We ran transition-state theory on r2SCAN+rVV10 on RuO4 adsorbed on a full inhibitor layer of ethanol (bound by EtOH → C2H5O* + ½ H2; 5.7 per nm²), less one molecule per cell, on bare ruthenium(0001) (in-plane cell area 1.57 nm²) (remark: not checked against measurements; the adsorbed precursor is ionized, so this holds only at about one per cell; with estimated vibrations) and found that its Arrhenius activation energy of molecular desorption (250 °C) is 1.03 eV, its log10 of the prefactor of molecular desorption in s⁻¹ (250 °C) is 15.4, its log10 of the rate constant of molecular desorption in s⁻¹ (150 °C) is 3.1, its log10 of the rate constant of molecular desorption in s⁻¹ (250 °C) is 5.5 and its log10 of the rate constant of molecular desorption in s⁻¹ (350 °C) is 7.1. We ran PBEsol ΔSCF on r2SCAN+rVV10 geometries on a C atom (in CF2; bonded to 2 F, and to 2 Si of the surface) of reacted CF2 (inserted into a surface Si-Si bond) on Cl-covered Si(100)-p(2×1) with all dimers doubly occupied (one Cl per dimer Si) (surface coverage 0.85 nm⁻²) (remark: other products may be lower) and found that its core-level C 1s binding energy (from the vacuum level of the adsorbate-free surface, calibrated to one measured line) is 292.87 eV. We ran r2SCAN-D4//ωB97X-D3(BJ) on the gas-phase dissociation GaMe3(AsH3) → GaMe3 + AsH3 (remark: not checked against measurements) and found that its bond dissociation energy at 0 K is 0.25 eV. We ran hybrid DFT (HSE06) on an Al dopant on a Ge site in GeSi$_3$ [P$\bar{4}$m2] (chemically ordered alloy) and found that its distance from the Al atom to its nearest neighbour, Si (charge 0) is 2.41 Å and its displacement of the Al atom from the lattice site (charge 0) is 0.02 Å. When the gas-phase reaction YMe3 + H2O → YMe2(OH) + CH4 is calculated with PBE0-D3(BJ) (remark: not checked against measurements; the reactants first form a complex; the barrier from the reactants' complex may be much higher), the activation enthalpy at 298 K (one step, from separated reactants) is -98.4 kJ/mol and the activation entropy at 298 K and 1 bar (one step, from separated reactants) is -140 J/(mol K). When the gas-phase reaction MoCl(NH2)4 → MoCl(NH2)3 + NH2 is calculated with PBE0-D3(BJ) (remark: not checked against measurements; a ground state's spin is unsure), the bond dissociation enthalpy at 298 K is 258.1 kJ/mol and the reaction entropy at 298 K and 1 bar is 173 J/(mol K). We ran HSE06 ΔSCF on r2SCAN geometries on a Zn atom (neighbours O at 1.88, 1.89 and 1.94 Å; nearest metal Zn at 2.84 Å; 2.19 Å from the defect) at an O vacancy (charge +2; the missing O was bonded to 2 In and 2 Zn; nearest metals Zn at 2.2 Å, In at 2.4 Å, In at 2.4 Å, Ga at 3.0 Å and Zn at 3.5 Å) in amorphous InGaZnO4 (remark: not checked against measurements; a learned potential made the glass; includes a lasting rearrangement of the glass; without the cell's charged background, about 0.2 eV higher per unit of positive charge) and found that its core-level Zn 2p binding-energy shift (relative to its element's mean in the defect-free film) is 0.90 eV. We ran r2SCAN on r2SCAN+rVV10 geometries on La in place of Zr paired with a vacancy of O at the 180° domain wall on (010) in polar orthorhombic (Pca21) ZrO2 (with the tetragonal pattern reversed and the polar layers in register, which is locally Pbca, charge +1, defect at (0, 0, 0) and (-0.25, -0.25, -0.25) of the non-polar parent's cell, 3-fold O site, one defect per 54 Å² of wall, wall moving with oxygen crossing the cation plane) (remark: not checked against measurements; the defect changes its form as the wall passes; a layer can be half reversed, so the wall's places are only nominal; uncorrected for its images' field, which can attract the wall) and found that its barrier for the wall to step through the defect (easier direction) is 0.677 eV, its barrier for the wall to step through the defect (harder direction) is 1.848 eV, its highest overall climb for the wall to pass the defect (easier direction) is 0.807 eV and its highest overall climb for the wall to pass the defect (harder direction) is 1.929 eV. When single W atom on freestanding 1T-PtS$_2$ monolayer with one S vacancy in the top S layer (at the lowest-energy site) is calculated with r2SCAN+rVV10 (remark: a lower state that displaces an atom of the sheet isn't counted), the height above the sheet's mid-plane is 0.22 Å, the Bader charge of W is 1.52 e, the Hirshfeld moment of W is 1.11 μB, the net spin moment is 2 μB, the shortest W-S distance is 2.39 Å and the shortest W-Pt distance is 2.41 Å. When Ga-substituted 4H-SiC (P63mc, 2.08% of C atoms replaced, dopant density 1.0×10²¹ cm⁻³) (periodic supercell, dopant charge state q = 0, h site next to 4 Si, undoped r2SCAN cell parameters, site point group 3m, SOC not included) is calculated with LAK on r2SCAN geometries (remark: not checked against measurements; another form is close in energy, and other methods may prefer it; the valence band edge is ill-defined), the shift on doping of the lowest level into which the valence band edge splits (majority spin) is -0.216 eV, the spectral weight of the lowest level into which the valence band edge splits (majority spin) is 67 %, the shift on doping of the second-lowest level into which the valence band edge splits (majority spin) is 0.809 eV and the spectral weight of the second-lowest level into which the valence band edge splits (majority spin) is 27 %. We ran LAK on r2SCAN geometries on an O atom (bonded to 2 In and 1 Ga; 2.84 Å from the defect) at an O vacancy holding one H (charge +1; as H on metal; the missing O was bonded to 2 In, 1 Ga and 1 Zn; nearest metals In at 2.1 Å, Zn at 2.2 Å, In at 2.2 Å, Ga at 2.4 Å and In at 3.6 Å) in non-crystalline In–Ga–Zn oxide with [In]:[Ga]:[Zn] = 10:1:1 (remark: such values missed their lab check; a learned potential made the glass) and found that its quadrupole coupling C_Q of ¹⁷O is 4.96 MHz. When interstitial Li in HfO2 [P42/nmc] is calculated with DD-RSH-CAM (remark: the carriers may be the host's own; a lower state may be missing; a further charge may be stable; this method missed its lab check), the only stable charge is 1 e.